Computed values

We ran r2SCAN on an O atom (bonded to 2 In, 1 Ga and 1 Zn; 3.05 Å from the defect) at interstitial H (charge +1; as a hydroxyl; nearest metals Zn at 2.2 Å, Ga at 2.4 Å, Zn at 2.4 Å, In at 2.6 Å and In at 2.8 Å) in amorphous In-Ga-Zn-O (In:Ga:Zn = 2:1:1) (remark: such values missed their lab check; a learned potential made the glass) and found that its ¹⁷O quadrupole coupling constant (C_Q) is -2.73 MHz and its quadrupole asymmetry parameter η is 0.56.
When gaseous ZrCl3 (name: zirconium trichloride) is calculated with binary-encounter-Bethe (BEB) theory on Hartree-Fock orbitals with an ωB97M-V threshold (remark: not checked against measurements; Hartree-Fock's electronic state may differ from DFT's), the 10 eV total electron ionisation (EI) cross-section is 0.213 Å², the 12 eV total electron ionisation (EI) cross-section is 0.424 Å², the 15 eV total electron ionisation (EI) cross-section is 1.71 Å², the 20 eV total electron ionisation (EI) cross-section is 5.14 Å², the 30 eV total electron ionisation (EI) cross-section is 9.29 Å² and the 50 eV total electron ionisation (EI) cross-section is 12.5 Å².
We ran HSE06-D3(BJ)//r2SCAN+rVV10 on the reaction SiH2CH3* → SiH(CH3)* + H* (decomposition of an adsorbed fragment; the group's H moves to a surface Si atom that is bonded to its site, and its Si atom bonds to a surface Si atom that is bonded to its site) at neighbouring atoms of two dimers in one row (Si-SiH2CH3 and Si-H) on otherwise unpassivated Si(001)-(2×1) (2.36 nm² cell) (remark: not checked against measurements; a bare dimer is flat rather than buckled in some state) and found that its energy change of the reaction is -0.18 eV.
We ran r2SCAN+rVV10 on bis(ethylcyclopentadienyl)ruthenium adsorbed on a full inhibitor layer of bis(dimethylamino)dimethylsilane (bound by SiMe2(NMe2)2 + H* → SiC4H12N* + C2H7N; 2.0 per nm²), less one molecule per cell, on OH-terminated amorphous TiO<sub>2</sub> (4.1 OH nm⁻²) (1.46 nm² cell) (remark: one patch of a glass that a learned potential made) and found that its d(Ru_ads–H_surf), shortest is 2.63 angstrom, its Δz of the precursor's Ru from the undisturbed layer's top heavy atom, positive above it is 0.4 angstrom and its Q<sub>Bader</sub>(adsorbate) is 0.06 e.
We ran r2SCAN+rVV10 on a surface O atom (bonded to H and Si, and to B of the adsorbate; donating an H bond to O; level with the adsorbate-free surface's top heavy atom) beside intact adsorbed BF3 on OH-terminated α-cristobalite SiO<sub>2</sub>(101) bearing 4.9 single Si–OH groups per square nanometer (coverage 0.61 per nm²) and found that its O–H bond length is 0.98 angstrom, its O–Si bond length is 1.69 angstrom, its surface–adsorbate O–B bond length is 1.66 angstrom and its H···O hydrogen-bond length (as donor) is 2.18 angstrom.
We ran PBEsol ΔSCF on r2SCAN+rVV10 geometries on a surface Hf atom (bonded to 6 O, and to F of the adsorbate; 3.3 Å below the adsorbate-free surface's top heavy atom) beside intact adsorbed BF3 on amorphous HfO2 with 6.7 OH per nm² (coverage 0.84 per nm²) (remark: its lab check passed, but had no case like this; one small patch, and a learned potential made the glass; a bond of the surface opens; less sure for a transition metal in a compound) and found that its Hf 4f7/2 relative binding energy (substrate line set to zero) is 0.39 eV.
We ran one-shot HSE06 on r2SCAN+rVV10 orbitals and geometries on a slab model of the monoclinic Hf<sub>0.5</sub>Zr<sub>0.5</sub>O<sub>2</sub> (110) surface (P21/c, free-standing, 8 cation layers) (Hf and Zr in alternate planes, with 3 × (O replaced by 2 F) on each face per 38 Å² cell) (remark: not checked against measurements) and found that its surface energy per unit area (mean of both faces, relative to the crystal and free HF and H2O at 0 K) is -0.70 J m⁻², its relative energy ΔE with the bulk m-phase (P21/c) and isolated HF and H<sub>2</sub>O at 0 K as reference states is -208.1 meV per cation, its ΔE<sub>bulk</sub> of the parent phase relative to the m-phase (P21/c) is 0.1 meV per cation, its substitution energy per O replaced with 2 F, relative to the clean slab, with HF as reactant and H<sub>2</sub>O as by-product (negative if exothermic) is -1.702 eV and its ΔIP vs. bare film (bulk VBM reference, mean of both surfaces) is 3.68 eV.
When the band of the antisymmetric deformation of GeH3 bonded to Si (2 modes per cell) at the reacting site after the step GeH4(g) → GeH3* + H* (at the two atoms of one dimer (bare Si and bare Si)) on clean Si0.5Ge0.5(001)-2×1 (2.5 nm² cell) is calculated with PBEsol (remark: not checked against measurements; the product may have lower forms; rough, from few k-points), the integrated IR absorption intensity per cell, summed over both in-plane polarisations is 100 km/mol.